Calculated properties

| crystal | symmetry | system | functional | remark | result | experimental value |
|---|---|---|---|---|---|---|
| trigonal Zr$_3$Ta$_3$Al$_2$C$_4$ | P3m1, No. 156 | neutral missing Zr atom (site 1 of 3), 36 atoms/cell | OFR2 | - | density of states within about 0.4 eV of the Fermi level 0.324 states/eV per atom | - |
| η-Fe$_5$Si$_3$ | - | - | BLYP | - | density of states within about 0.4 eV of the Fermi level 0.922 states/eV per atom; spin polarisation near the Fermi level -36.72 %; largest spin moment on one atom 1.745 μB | ordered moment 1.05 μB (Mn5Si3 type, for Fe, one of two inequivalent Fe sites) |
| rhombohedral BaAgZn$_2$ | R$\bar{3}$m, No. 166 | neutral interstitial B atom, 32 atoms/cell | r2SCAN | - | density of states within about 0.4 eV of the Fermi level 0.549 states/eV per atom | - |
| trigonal MoP | P3m1, No. 156 | substitutional Lu on the Mo site, substituted fraction x = 1/18 | HISS | - | density of states within about 0.4 eV of the Fermi level 0.300 states/eV per atom | - |
| Zr3N2 | R-3c | neutral Zr vacancy, 30-atom cell | r2SCAN | - | density of states within about 0.4 eV of the Fermi level 0.498 states/eV per atom | - |
| SnGe7 | Imm2 | neutral Ge-on-Sn antisite, 32-atom cell | PBEsol | - | density of states within about 0.4 eV of the Fermi level 0.082 states/eV per atom | - |
| cubic ZnIn$_2$ | Fm$\bar{3}$m, No. 225 | substitutional Sn on the In site, substituted fraction x = 1/16 | HSE06 | doubtful | density of states within about 0.4 eV of the Fermi level 0.284 states/eV per atom | - |
| tetragonal CaRh$_2$GaSi | I4mm, No. 107 | substitutional Sn on the Ga site, substituted fraction x = 1/5 | AM05 | - | density of states within about 0.4 eV of the Fermi level 0.391 states/eV per atom | - |
| Sr8AuN4 | R-3m | Ba_Sr (site 1 of 2), 1 out of 16 | PBEsol | - | density of states within about 0.4 eV of the Fermi level 0.272 states/eV per atom | - |
| In2GaAs2Sb | P-3m1 | Ge substituting for Ga, 1 in 4 | HSE03 | - | density of states within about 0.4 eV of the Fermi level 0.408 states/eV per atom | - |
| hexagonal TaMo$_3$Se$_6$Te$_2$ | P$\bar{6}$m2, No. 187 | - | HSE06+D3(BJ) | doubtful: the cell's symmetry or starting geometry may have kept it from a lower structure | density of states within about 0.4 eV of the Fermi level 0.207 states/eV per atom | - |
| ScPd14Au | P4/mmm | neutral Pd vacancy (site 3 of 5), 32-atom cell | BEEF-vdW | - | density of states within about 0.4 eV of the Fermi level 1.352 states/eV per atom | - |
| PdPtPTe3 | C2/m | - | r2SCAN+D3(BJ)-ATM | - | density of states within about 0.4 eV of the Fermi level 0.347 states/eV per atom; energy of mixing from Pd2PTe3 and Pt2PTe3 in the P-3m1 structure 6.327 meV/atom | - |
| tetragonal AuInSn | P4$_2$/mmc, No. 131 | - | optB88-vdW | - | density of states within about 0.4 eV of the Fermi level 0.374 states/eV per atom | - |
| tetragonal Fe$_2$CoAl$_4$ | I4/mmm, No. 139 | neutral missing Fe atom, 28 atoms/cell | HSE06 | doubtful: the average over energy may be far from the value at the Fermi level itself, and can even change the other way | density of states within about 0.4 eV of the Fermi level 0.296 states/eV per atom | - |
| tetragonal YC$_2$ | I4/mmm, No. 139 | substitutional W on the Y site, substituted fraction x = 1/16 | PBEsol | - | density of states within about 0.4 eV of the Fermi level 0.260 states/eV per atom | - |